First-principles data

## thortveitite-type Sc2Ge2O7 (C2/m), +1.5% biaxial strain in the (100) plane
r2SCAN meta-GGA results
longest distance from Sc to its first shell of neighbours: 2.187 Å
strain normal to the (100) plane: -1.488 %

## orthorhombic LaScO₃ (Pnma, orthorhombic), -1.2% uniaxial strain along [010]
r2SCAN meta-GGA results
longest distance from Sc to its first shell of neighbours: 2.119 Å
mean transverse strain: 0.337 %

## triclinic ScO₂ (P1̄, triclinic), +3% uniaxial strain along [001]
r2SCAN meta-GGA results
longest distance from Sc to its first shell of neighbours: 2.317 Å
mean transverse strain: -0.954 %

## orthorhombic ordered Sc₀.₅In₀.₅N (Pmmn, orthorhombic), -3% uniaxial strain along [001]
r2SCAN meta-GGA results
longest distance from Sc to its first shell of neighbours: 2.327 Å
mean transverse strain: 0.729 %

## CrB-type ScSi, at 7.5 GPa
r2SCAN meta-GGA results
longest distance from Sc to its first shell of neighbours: 2.896 Å
change in volume: -6.015 %

## monoclinic ordered Sc₀.₅Ga₀.₂₅Al₀.₂₅N (P2/m, monoclinic), -1% uniaxial strain along [100]
r2SCAN meta-GGA results
longest distance from Sc to its first shell of neighbours: 2.225 Å
mean transverse strain: 0.249 %

## ScAl3N4 (Amm2), -2.4% uniaxial strain along [010]
r2SCAN meta-GGA results
longest distance from Sc to its first shell of neighbours: 2.051 Å
mean transverse strain: 0.689 %

## wolframite-type ScTaO₄, -1% uniaxial strain along [010]
r2SCAN meta-GGA results
longest distance from Sc to its first shell of neighbours: 2.169 Å
mean transverse strain: 0.291 %

## orthorhombic Y₂ZrScP₂ (Immm, orthorhombic), +1.6% biaxial strain in the (001) plane
r2SCAN meta-GGA results
longest distance from Sc to its first shell of neighbours: 2.896 Å
strain normal to the (001) plane: -1.025 %

## monoclinic Rb₂YScSe₄ (P2/m, monoclinic), +1.2% uniaxial strain along [001]
r2SCAN meta-GGA results
longest distance from Sc to its first shell of neighbours: 2.782 Å
mean transverse strain: -0.272 %

## ScMo5 (C2/m), at 6 GPa
r2SCAN meta-GGA results
longest distance from Sc to its first shell of neighbours: 3.153 Å
change in volume: -2.690 %

## Sc3AlN4 (Cmmm)
r2SCAN meta-GGA results
longest distance from Sc to its first shell of neighbours: 2.264 Å

## monoclinic ScAg₃As₂O₈ (C2/m, monoclinic), +3% uniaxial strain along [010]
r2SCAN meta-GGA results
longest distance from Sc to its first shell of neighbours: 2.140 Å
mean transverse strain: -0.742 %

## monoclinic ordered Sc₀.₅In₀.₂₅Al₀.₂₅N (C2/m, monoclinic), -1.6% uniaxial strain along [100]
r2SCAN meta-GGA results
longest distance from Sc to its first shell of neighbours: 2.331 Å
mean transverse strain: 0.312 %

## orthorhombic ordered Sc₀.₇₅In₀.₂₅N (Pmmm, orthorhombic)
r2SCAN meta-GGA results
longest distance from Sc to its first shell of neighbours: 2.280 Å

## orthorhombic Sc₂InN₃ (Immm, orthorhombic)
r2SCAN meta-GGA results
longest distance from Sc to its first shell of neighbours: 2.285 Å

## monoclinic ordered Sc₀.₅In₀.₂₅Ga₀.₂₅N (P2/m, monoclinic), +1.6% biaxial strain in the (001) plane
r2SCAN meta-GGA results
longest distance from Sc to its first shell of neighbours: 2.290 Å
strain normal to the (001) plane: -0.713 %

## orthorhombic ScGe₂ (Cmcm, orthorhombic), +2% biaxial strain in the (001) plane
r2SCAN meta-GGA results
longest distance from Sc to its first shell of neighbours: 3.133 Å
strain normal to the (001) plane: -1.168 %

## orthorhombic Sc₂Se₃ (Immm, orthorhombic), +1% uniaxial strain along [010]
r2SCAN meta-GGA results
longest distance from Sc to its first shell of neighbours: 2.733 Å
mean transverse strain: -0.212 %

## orthorhombic Sc₂NiAs (Amm2, orthorhombic), -3% biaxial strain in the (001) plane
r2SCAN meta-GGA results
longest distance from Sc to its first shell of neighbours: 2.972 Å
strain normal to the (001) plane: 2.221 %

## orthorhombic YScO₃ (Imma, orthorhombic), at 5 GPa
r2SCAN meta-GGA results
longest distance from Sc to its first shell of neighbours: 2.129 Å
change in volume: -2.847 %

## orthorhombic ordered Sc₀.₂₅Ga₀.₅Al₀.₂₅N (Amm2, orthorhombic), +1.5% uniaxial strain along [100]
r2SCAN meta-GGA results
longest distance from Sc to its first shell of neighbours: 2.071 Å
mean transverse strain: -0.413 %

## monoclinic ordered Sc₂P₀.₅As₀.₅Bi (P2/m, monoclinic), at 1.5 GPa
r2SCAN meta-GGA results
longest distance from Sc to its first shell of neighbours: 2.982 Å
change in volume: -1.817 %

## YSc2InN4 (Cmmm), +1% biaxial strain in the (001) plane
r2SCAN meta-GGA results
longest distance from Sc to its first shell of neighbours: 2.368 Å
strain normal to the (001) plane: -0.507 %

## monoclinic ordered Sc₂Hf₀.₅Ti₀.₅Ir₃ (C2/m, monoclinic), -0.5% biaxial strain in the (100) plane
r2SCAN meta-GGA results
longest distance from Sc to its first shell of neighbours: 3.389 Å
strain normal to the (100) plane: 0.436 %